[PBE] Ta3ReRu2 (space group P-3m1): enthalpy of formation = -0.3 eV/atom
[r²SCANh] potassium lithium lutetium phosphide K2LiLuP2 (space group P-4m2): enthalpy of formation = -1.0 eV/atom
[HSEsol] Cs2AgCuBr6 (space group I4/mmm): enthalpy of formation = -1.0 eV/atom
[HSE06+D3] indium tin telluride In2SnTe (space group I-42d): enthalpy of formation = -0.1 eV/atom
[r2SCAN] niobium ruthenium iridium germanide Nb2RuIrGe2 (space group Pmc2_1): enthalpy of formation = -0.5 eV/atom
[r2SCAN] sodium copper manganese oxide Na4CuMn5O10 (space group C2/m): enthalpy of formation = -1.9 eV/atom
[r2SCAN] Eu-In compound EuIn2 (space group P6_3/mmc): enthalpy of formation = -0.6 eV/atom
[r²SCAN+U+rVV10] Co2FeO3F (space group Ima2): enthalpy of formation = -1.6 eV/atom
[r²SCAN+rVV10] Al2TlAsO6 (space group P-3): enthalpy of formation = -2.3 eV/atom
[r²SCAN+rVV10] cobalt iron selenide Co2FeSe4 (space group C2/m): enthalpy of formation = -0.3 eV/atom
[HSE06] mercury gold selenide HgAu2Se2 (space group C2/c): enthalpy of formation = -0.2 eV/atom
[PBE] zirconium lead carbide Zr5Pb3C (space group P6_3/mcm): enthalpy of formation = -0.4 eV/atom
[r2SCAN] tantalum vanadium silicide Ta2V3Si (space group P6_3/mmc): enthalpy of formation = -0.4 eV/atom
[PBE0] LiBO2 (space group I-42d): enthalpy of formation = -2.5 eV/atom; vs measured: LiBO2 (P21/c): formation enthalpy = -1032.2 kJ/mol, or -2.6745 eV/atom (298.15 K)
[r²SCAN+rVV10] TlSbO3 (space group Pbcm): enthalpy of formation = -1.2 eV/atom
[HSE06] lead gold fluoride PbAu2F8 (space group I422): enthalpy of formation = -1.5 eV/atom
[r2SCAN] rubidium manganese chromium selenide RbMnCrSe2 (space group Cccm): enthalpy of formation = -1.0 eV/atom
[PBE] Li3AgS2 (space group R-3c): enthalpy of formation = -1.0 eV/atom
[r²SCAN+rVV10] Sn5Sb2Te6Se2 (space group P-3m1): enthalpy of formation = -0.3 eV/atom
[r²SCAN+U] strontium iron oxide SrFe2O4 (space group P2/c): enthalpy of formation = -2.1 eV/atom
[r2SCAN] radium platinum oxide RaPtO3 (space group P6_3mc): enthalpy of formation = -1.7 eV/atom
[r²SCAN+rVV10] LuRbSeBr2 (space group Pnma): enthalpy of formation = -1.9 eV/atom
[r2SCAN] Sc-Pt-Hg compound ScPtHg (space group F-43m): enthalpy of formation = -0.7 eV/atom
[PBE] Ta2LuO5N (space group C2): enthalpy of formation = -2.7 eV/atom